Calculated properties

formula, space group, theory, result
AgCu6Zn12, #148, DFT-r2SCAN, interband ε2 (3 eV) 10; interband ε2 (5 eV) 5.3
Ga7Mg2Zn2, #12, DFT-r2SCAN, interband ε2 (0.5 eV) 170; interband ε2 (0.75 eV) 121; interband ε2 (1 eV) 87; interband ε2 (1.25 eV) 70; interband ε2 (1.5 eV) 55; interband ε2 (2 eV) 30
As4CuMgSi2, #82, DFT-r2SCAN, interband ε2 (0.5 eV) 27; interband ε2 (0.75 eV) 7.7; interband ε2 (1 eV) 6.2; interband ε2 (1.25 eV) 3.9; interband ε2 (1.5 eV) 2.1; interband ε2 (2 eV) 1.6
Ga2La5Ni, #55, DFT-r2SCAN, interband ε2 (3 eV) 9.8; interband ε2 (5 eV) 5.8
B2LaNiRu, #119, DFT-r2SCAN, interband ε2 (0.5 eV) 36; interband ε2 (0.75 eV) 26; interband ε2 (1 eV) 24; interband ε2 (1.25 eV) 20; interband ε2 (1.5 eV) 16; interband ε2 (2 eV) 23
CoCuPtTi, #47, DFT-r2SCAN, interband ε2 (3 eV) 22; interband ε2 (5 eV) 7.6
Pd3S8, R-3, DFT-r2SCAN, interband ε2 (0.5 eV) 57; interband ε2 (0.75 eV) 31; interband ε2 (1 eV) 22; interband ε2 (1.25 eV) 22; interband ε2 (1.5 eV) 12; interband ε2 (2 eV) 4.9
La3Pd2Pt7, #166, DFT-r2SCAN, interband ε2 (3 eV) 16; interband ε2 (5 eV) 8.1
Al2Ge2Sr, #139, DFT-r2SCAN, interband ε2 (0.5 eV) 7.0; interband ε2 (0.75 eV) 3.5; interband ε2 (1 eV) 4.4; interband ε2 (1.25 eV) 6.0; interband ε2 (1.5 eV) 7.5; interband ε2 (2 eV) 13
Ti2VRu3, P4/mmm, DFT-r2SCAN, interband ε2 (0.5 eV) 35; interband ε2 (0.75 eV) 48; interband ε2 (1 eV) 42; interband ε2 (1.25 eV) 29; interband ε2 (1.5 eV) 27; interband ε2 (2 eV) 38
HfTi2NiRh2Al3, Amm2, DFT-r2SCAN, interband ε2 (0.5 eV) 29; interband ε2 (0.75 eV) 35; interband ε2 (1 eV) 62; interband ε2 (1.25 eV) 42; interband ε2 (1.5 eV) 34; interband ε2 (2 eV) 25
ScYZn4, #216, DFT-r2SCAN, interband ε2 (0.5 eV) 79; interband ε2 (0.75 eV) 74; interband ε2 (1 eV) 43; interband ε2 (1.25 eV) 28; interband ε2 (1.5 eV) 24; interband ε2 (2 eV) 13
AgAl4Y2Zn3, #115, DFT-r2SCAN, interband ε2 (3 eV) 16; interband ε2 (5 eV) 7.0
Ag4In3Sc2, #164, DFT-r2SCAN, interband ε2 (0.5 eV) 48; interband ε2 (0.75 eV) 47; interband ε2 (1 eV) 43; interband ε2 (1.25 eV) 45; interband ε2 (1.5 eV) 30; interband ε2 (2 eV) 20
PtSnZr6, #200, DFT-r2SCAN, interband ε2 (3 eV) 9.1; interband ε2 (5 eV) 8.3
Rh5Sc4Ta, #123, DFT-r2SCAN, interband ε2 (3 eV) 8.3; interband ε2 (5 eV) 14
Mg3Rh4W, #123, DFT-r2SCAN, interband ε2 (3 eV) 13; interband ε2 (5 eV) 8.1
B12Hf, #225, DFT-r2SCAN, interband ε2 (0.5 eV) 15; interband ε2 (0.75 eV) 8.7; interband ε2 (1 eV) 7.4; interband ε2 (1.25 eV) 9.1; interband ε2 (1.5 eV) 4.9; interband ε2 (2 eV) 2.3
As2Pd7Sb, #139, DFT-r2SCAN, interband ε2 (0.5 eV) 48; interband ε2 (0.75 eV) 75; interband ε2 (1 eV) 41; interband ε2 (1.25 eV) 25; interband ε2 (1.5 eV) 18; interband ε2 (2 eV) 14
Ni3Ge, Pmmn, DFT-r2SCAN, interband ε2 (0.5 eV) 79; interband ε2 (0.75 eV) 44; interband ε2 (1 eV) 34; interband ε2 (1.25 eV) 29; interband ε2 (1.5 eV) 25; interband ε2 (2 eV) 17
SmPdAl, Pnma, DFT-r2SCAN, interband ε2 (3 eV) 9.6; interband ε2 (5 eV) 8.0
ordered ThSb0.5As0.25P0.25, #10, r2SCAN+rVV10, interband ε2 (3 eV) 11; interband ε2 (5 eV) 7.9
Sc3Ru, Cmcm, DFT-r2SCAN, interband ε2 (3 eV) 17; interband ε2 (5 eV) 6.0
FeGa2Ti6, #189, DFT-r2SCAN, interband ε2 (0.5 eV) 62; interband ε2 (0.75 eV) 38; interband ε2 (1 eV) 29; interband ε2 (1.25 eV) 25; interband ε2 (1.5 eV) 24; interband ε2 (2 eV) 20